First-principles data

According to BEEF-vdW, BaLa2Fe [#160] has a N(E) within ~0.2 eV of E_F of 1.061 states/eV per atom and a mean Fermi velocity ⟨v_F⟩ of 2.177 10⁵ m/s.

At the LDA (VWN) level, Ir3Si [#123] shows a N(E) within ~0.2 eV of E_F of 1.126 states/eV per atom and a mean Fermi velocity ⟨v_F⟩ of 3.722 10⁵ m/s.

According to vdW-DF-C09, CaAu2Se2 [#164] (with the lattice vectors of CaAg2Se2) has a lowest zone-centre optic mode frequency (negative when imaginary) of -32.01 cm^-1.

According to r²SCAN, GeO2 [#33] has a VRH shear modulus G of 20.72 GPa, a Hill-averaged Young's modulus of 47.26 GPa, a Hill-averaged Poisson ratio of 0.141, a polycrystalline longitudinal sound velocity of 3.632 km/s and an aggregate shear-wave velocity V_S of 2.349 km/s. In the lab, GeO2 (amorphous) shows a Young's modulus of 43 GPa, a Poisson's ratio of 0.209 (298 K) and a transverse speed of sound of 2.21 km/s (290 K). In the lab, GeO2 (rutile structure, P42/mnm) shows a shear modulus of 150.8 GPa (298 K, isotropic average). In the lab, GeO2 (rutile, P42/mnm) shows a longitudinal speed of sound of 8.56 km/s (298 K).

At the r²SCAN level, Y4Ru3In [P4/mmm] shows a crystal density of 7.579 g/cm³, a mean distance to the closest neighbouring atom of 2.985 Å, an a of 4.875 Å, a cell length c of 7.131 Å and an avg. NN distance at the Y site (13 neighbors) of 3.175 Å.

According to GGA-PBEsol, GeS2 [#122] ((110) plane strained biaxially by +1.2%) has a strain energy per atom of 0.878 meV per atom and an average of the two in-plane principal stresses (tension taken as positive) of 0.503 GPa.

According to r²SCAN, ZrHfRu2 [#225] has a V/N of 17.1 Å³/atom.

At the N12-SX level, BeHg2Zn2Se5 [I-4m2] (+2.4% uniaxial strain along [100]) shows a calculated bandgap of 1.32 eV.